formula & space group & theory & result \\
\hline
8-MnP4 & C2/c & DFT (r2SCAN) & a-axis hole effective mass 1.2 m0; hole effective mass along b 2.1 m0; hole effective mass perpendicular to the ab plane 33 m0 \\
WOF4 & I4 & r2SCAN+rVV10 & c-axis hole effective mass 2.3 m0 \\